Simulation summary

Q: What does r2SCAN meta-GGA give for NaLiPdF6 in P42nm?
A: The mn* parallel to the (001) plane is 2.7 m_0.

Q: What does r2SCAN meta-GGA give for orthorhombic GaH2K in #62?
A: The conduction-band effective mass along b is 0.11 m_0, the me*[100] is 0.79 m_0 and the electron effective mass along the c axis is 1.9 m_0.

Q: What does r2SCAN meta-GGA give for Ba4RhSbO8 in Cmmm?
A: The electron effective mass along the c axis is 0.56 m_0 and the me*[100] is 0.61 m_0.

Q: What does r2SCAN meta-GGA give for K4UPu3O12 in Immm?
A: The electron effective mass along the c axis is 2.2 m_0, the me*[100] is 2.7 m_0 and the conduction-band effective mass along b is 3.6 m_0.

Q: What does r2SCAN+rVV10 give for monoclinic Br5ErTl2 in #15?
A: The conduction-band effective mass along b is 0.41 m_0, the electron mass 2° off the c-axis is 0.92 m_0 and the me* at 2° from the (100) plane normal is 3.8 m_0.

Task: estimate the r2SCAN meta-GGA result for monoclinic FMoO4Sc in #12.
Answer: conduction-band effective mass along b 1.1 m_0 and me*[100] 1.4 m_0

Q: What does r2SCAN meta-GGA give for orthorhombic AuBaLaO3 in #63?
A: The me*[100] is 0.41 m_0 and the electron effective mass along the c axis is 1.8 m_0.

Q: What does r2SCAN meta-GGA give for monoclinic BaNb2O8Sn in #12?
A: The conduction-band effective mass along b is 1.1 m_0, the me* at 13° from the (100) plane normal is 9.1 m_0 and the electron mass 13° off the c-axis is 21 m_0.

Task: estimate the r2SCAN+rVV10 result for tetragonal FrPrSe4 in #125.
Answer: mn* parallel to the (001) plane 0.35 m_0 and electron effective mass along the c axis 1.9 m_0

Q: What does r2SCAN+rVV10 give for Rb5InBr6 in C2/m?
A: The conduction-band effective mass at 4° from the a axis is 0.79 m_0, the conduction-band effective mass along b is 0.83 m_0 and the me* (4° from c*) is 2.1 m_0.

Q: What does r2SCAN+rVV10 give for Bi(N3)3 in P-1?
A: The electron mass 6° off the c-axis is 0.45 m_0, the me* at 17° from the (100) plane normal is 5.9 m_0 and the effective electron mass at 12° to the b* axis is 15 m_0.

Task: estimate the r2SCAN meta-GGA result for monoclinic CeLi2NpS4 in #10.
Answer: effective electron mass at 5° to the [10−1] direction 0.68 m_0, effective electron mass m*e (∥ [101]) 0.75 m_0 and conduction-band effective mass along b 0.82 m_0

Q: What does r2SCAN+U+rVV10 give for monoclinic CrBr2 (chromium(II) bromide) in #12?
A: The me* (25° from c*) is 3.8 m_0 and the conduction-band effective mass along b is 6.1 m_0.

Task: estimate the r2SCAN+rVV10 result for monoclinic MgRbScSe3 in #11.
Answer: conduction-band effective mass along b 0.44 m_0, me*[100] 1.7 m_0 and conduction-band effective mass normal to the (001) plane 14 m_0

Task: estimate the r2SCAN+U result for MnTiTaO6 in P42nm.
Answer: mn* parallel to the (001) plane 15 m_0 and electron effective mass along the c axis 16 m_0

Task: estimate the r2SCAN+rVV10 result for rhombohedral Ag3BrSe3Te in #160.
Answer: mn* parallel to the (001) plane 0.23 m_0 and electron effective mass along the c axis 0.30 m_0

Q: What does r2SCAN meta-GGA give for monoclinic As2Au2KNa3 in #6?
A: The conduction-band effective mass along b is 0.098 m_0, the electron mass 5° off the c-axis is 0.49 m_0 and the me* at 5° from the (100) plane normal is 0.81 m_0.

Task: estimate the r2SCAN+rVV10 result for monoclinic Br2ClY in #12.
Answer: conduction-band effective mass at 16° from the a axis 1.1 m_0, conduction-band effective mass along b 1.6 m_0 and me* (16° from c*) 1.8 m_0

Task: estimate the r2SCAN meta-GGA result for monoclinic N6Na3Pa2Ta in #12.
Answer: me* at 9° from the (100) plane normal 0.83 m_0, conduction-band effective mass along b 0.89 m_0 and electron mass 9° off the c-axis 10 m_0

Task: estimate the r2SCAN meta-GGA result for monoclinic ordered In0.5Ga1.5O3 in #8.
Answer: me* at 23° from the (100) plane normal 0.25 m_0, electron mass 23° off the c-axis 0.26 m_0 and conduction-band effective mass along b 0.27 m_0

Q: What does r2SCAN+U+rVV10 give for monoclinic Fe2I8KRb in #12?
A: The conduction-band effective mass along b is 12 m_0, the conduction-band effective mass at 14° from the a axis is 34 m_0 and the me* (14° from c*) is 49 m_0.

Task: estimate the r2SCAN+rVV10 result for monoclinic PaRb2Sc2Te6 in #12.
Answer: conduction-band effective mass at 4° from the a axis 0.96 m_0, conduction-band effective mass along b 1.4 m_0 and me* (4° from c*) 2.4 m_0

Q: What does r2SCAN+U give for tetragonal Mn5O13Sr5 in #83?
A: The mn* parallel to the (001) plane is 6.7 m_0 and the electron effective mass along the c axis is 0.30 m_0.

Task: estimate the r2SCAN+U result for NaMgCrCl6 in P-31c.
Answer: mn* parallel to the (001) plane 19 m_0 and electron effective mass along the c axis 27 m_0